Simulation summary

1. OH-terminated amorphous InGaZnO4 (6.9 OH nm⁻²), band of the Mo-Cl stretch of Cl bonded to Mo (mixed with the In-O stretch of OH bonded to Ga and In; one mode per cell) at the reacting site before the step O-MoO2Cl* + H2O → O-MoO2(OH)* + HCl (earlier: MoO2Cl2 binds at O-H and loses Cl as HCl), 1.2 nm² surface cell: PBEsol (remark: not checked against measurements; one small patch, and a learned potential made the glass; less sure, as it couples to atoms that were held) infrared intensity (per cell, field normal to the surface) 2.7 km/mol
2. α-cristobalite SiO2(101) with 4.9 single silanols per nm², band of the antisymmetric Si-O stretch of O bonded to two Si (mixed with the rock of CH3 bonded to N; one mode per cell) at the reacting site after the step O-SiMe3* + SiH(NMe2)3 → O-SiH(NMe2)2* + SiMe3(NMe2) (earlier: SiMe3(NMe2) binds at O-H and loses NMe2 as HNMe2), 1.6 nm² cell: r2SCAN+rVV10 (remark: not checked against measurements; the product may have lower forms) infrared intensity (per cell, field normal to the surface) 190 km/mol
3. hydroxylated α-Al2O3(0001) surface with 15.3 bridging OH groups per nm², band of the O-H stretch of weakly hydrogen-bonded OH bonded to two Al (the lower in wavenumber of 2 such; one mode per cell) at the reacting site before the step O-SiMe3* + Al2Me6 → O-Al2Me5* + SiMe4 (earlier: SiMe3(NMe2) binds at O-H and loses NMe2 as HNMe2), 1.4 nm² surface cell: r2SCAN+rVV10 (remark: not checked against measurements) infrared intensity (per cell, field normal to the surface) 13 km/mol
4. clean Si(001)-2×1, with its top two layers of Ge, band of the Ge-H stretch of GeH bonded to three Ge (one mode per cell) at the reacting site after the step AsH3(g) → AsH2* + H* (at the two atoms of one dimer (bare Ge and bare Ge)), 2.4 nm² cell: PBEsol (remark: not checked against measurements; the product may have lower forms) infrared intensity (per cell, field normal to the surface) 15 km/mol
5. hydroxylated (-111) face of monoclinic-phase HfO2 with singly coordinated OH at 2.3 nm⁻² and bridging OH at 2.3 nm⁻², band of the Hf-O stretch of OH bonded to two Hf (mixed with the bend of OH bonded to two Hf; the higher in wavenumber of 2 such; one mode per cell) at the reacting site before the step O-H* + O-Hf(OH)3* → (O)2Hf(OH)2* + H2O (earlier: HfCl4 binds at O-H and loses Cl as HCl, then H2O replaces the grafted group's Cl with OH, releasing HCl (three times)), 1.3 nm² surface cell: r2SCAN+rVV10 (remark: not checked against measurements; less sure, as it couples to atoms that were held) infrared intensity (per cell, field normal to the surface) 27 km/mol
6. β-Si3N4(0001) with 6.0 NH2 and 6.0 NH per nm², band of the rock of SiH3 bonded to N (mixed with the bend of NH bonded to two Si; one mode per cell) at the reacting site after the step N-H* + SiH3(NiPr2) → N-SiH3* + HNiPr2, 1.5 nm² cell: rev-vdW-DF2 (remark: not checked against measurements; the product may have lower forms) infrared intensity (per cell, field normal to the surface) 0.5 km/mol
7. bare Ir(111), band of the up-and-down vibration of H bonded to three Ir (one mode per cell) at the reacting site before the step F* + H* → HF (earlier: HF dissociates at a bond to H), 1.0 nm² cell: rev-vdW-DF2 (remark: not checked against measurements) infrared intensity (per cell, field normal to the surface) 0.3 km/mol
8. clean (110) surface of molybdenum, band of the twist of NH2 bonded to Mo and N (mixed with the rock of NH2 bonded to Mo and N; one mode per cell) at the reacting site after the step N2H4 → NHNH2* + H* (N2H4 dissociates at a bond to H), 1.1 nm² surface cell: PBEsol (remark: not checked against measurements; the product may have lower forms) infrared intensity (per cell, field normal to the surface) 0.1 km/mol
9. uncovered InP(110), band of the symmetric C-H stretch of CH3 bonded to N (one mode per cell) at the reacting site after the step SiMe3(NMe2) → SiMe3* + NMe2*, 1.5 nm² surface cell: PBEsol (remark: not checked against measurements; the product may have lower forms; rough, from few k-points) infrared intensity (per cell, summed over both in-plane directions) 420 km/mol